DFT results

## monoclinic Ga₂O₃, nearest-neighbor V(O)–C(O) pair, at O sites with 4 Ga neighbors (average 2.01 Å) and 3 Ga neighbors (average 1.87 Å), spin moment 1 μB in the +3 charge state and 0 μB in the +2 charge state
r2SCAN results
remark: one charge is never the lowest (negative U); the pair isn't bound at some charges; from an extrapolated curve; such barriers missed their lab check, and real ones can be far lower
electron capture barrier from Marcus theory (initial charge state +3): 0.53 eV

## wurtzite ZnO in P63mc, Ga on Zn's site next to a vacancy of Zn, net spin 2 μB at charge +1 and 1 μB at charge 0
DD-r2SCAN results
remark: the carrier changes its orbital on the way; such barriers missed their lab check, and real ones can be far lower
electron capture barrier from Marcus theory (initial charge state +1): 0.67 eV
E_b (Marcus), hole capture, q = 0: 0.00 eV

## wurtzite GaN, nearest-neighbor V(N)–Mn(Ga) pair, total magnetic moment 4 μB for q = +3 and 3 μB for q = +2
DD-r2SCAN results
remark: a lower electronic state was found; such barriers missed their lab check, and real ones can be far lower
electron capture barrier from Marcus theory (initial charge state +3): 1.60 eV
classical h⁺ capture barrier (CCD curve crossing, q_initial = +2): 0.01 eV
E_b (Marcus), hole capture, q = +2: 0.01 eV

## anatase TiO2 in I41/amd, vanadium (V, which isn't a vacancy) on Ti's site, net spin 1 μB at charge 0 and 2 μB at charge -1
HISS results
remark: the carrier changes its orbital on the way; such barriers missed their lab check, and real ones can be far lower
electron capture barrier from Marcus theory (initial charge state 0): 0.01 eV

## diamond cubic Si in Fd3̄m, nearest-neighbor Te(Si)–Sn(Si) pair, total magnetic moment 0 μB for q = +2 and 1 μB for q = +1
HSE06 results
remark: other motions may carry the capture; such barriers missed their lab check, and real ones can be far lower
electron capture barrier from Marcus theory (initial charge state +2): 0.92 eV

## 4H-SiC, nearest-neighbor Mg(Si)–Be(Si) pair, on two quasi-cubic Si lattice sites, total spin moment 0 μB in the -2 charge state and 1 μB in the -3 charge state, a metastable rather than ground state in the -3 charge state
HSE06 results
remark: the spin is unsure; the pair isn't bound at some charges; other motions may carry the capture; such barriers missed their lab check, and real ones can be far lower
E_b (Marcus), hole capture, q = -3: 0.53 eV

## alpha-Al₂O₃, nearest-neighbor V(O)–Ge(Al) pair, net magnetization 0 μB (q = +3), 1 μB (q = +2), metastable geometry for q = +2
HSE06 results
remark: one charge is never the lowest (negative U); the pair isn't bound at some charges; such barriers missed their lab check, and real ones can be far lower
electron capture barrier from Marcus theory (initial charge state +3): 2.10 eV
classical h⁺ capture barrier (CCD curve crossing, q_initial = +2): 0.25 eV
E_b (Marcus), hole capture, q = +2: 0.23 eV

## C in Fd3̄m, Ag(C), total magnetic moment 1 μB for q = +2 and 2 μB for q = +1
HSE06 results
remark: the spin is unsure; the carrier changes its orbital on the way; such barriers missed their lab check, and real ones can be far lower
E_b (Marcus), hole capture, q = +1: 0.07 eV

## bixbyite In₂O₃, As(O), net magnetization 0 μB (q = +3), 1 μB (q = +2), metastable geometry for q = +3
HISS results
remark: it has rearranged away from the named sites; a lower electronic state was found; one charge is never the lowest (negative U); one vibration describes it poorly; the host also self-traps holes; from an extrapolated curve; such barriers missed their lab check, and real ones can be far lower
E_b (Marcus), hole capture, q = +2: 0.01 eV

## InGaZnO₄ in P2/m, nearest-neighbor Fᵢ–Hf(In) pair, with an ordered cation distribution, In sublattice site surrounded by 6 O at 2.19 Å on average, net spin moment 1 μB when the charge is +1 and 0 μB when it is 0, in a metastable geometry when it is +1
DD-r2SCAN results
remark: one vibration describes it poorly; from an extrapolated curve; such barriers missed their lab check, and real ones can be far lower
electron capture barrier from Marcus theory (initial charge state +1): 0.38 eV
classical h⁺ capture barrier (CCD curve crossing, q_initial = 0): 0.00 eV
E_b (Marcus), hole capture, q = 0: 0.06 eV

## wurtzite AlN in P6₃mc, nearest-neighbor V(Al)–C(N) pair, total magnetic moment 1 μB for q = +3 and 0 μB for q = +2
DD-r2SCAN results
remark: it has rearranged away from the named sites; the same atoms are lower as another defect; an unsure charge correction; the carrier changes its orbital on the way; such barriers missed their lab check, and real ones can be far lower
E_b (Marcus), hole capture, q = +2: 0.04 eV

## rutile GeO₂, Sc(Ge), total magnetic moment 1 μB for q = 0 and 0 μB for q = -1
HISS results
remark: from an extrapolated curve; such barriers missed their lab check, and real ones can be far lower
electron capture barrier from Marcus theory (initial charge state 0): 1.26 eV
classical h⁺ capture barrier (CCD curve crossing, q_initial = -1): 0.06 eV
E_b (Marcus), hole capture, q = -1: 0.07 eV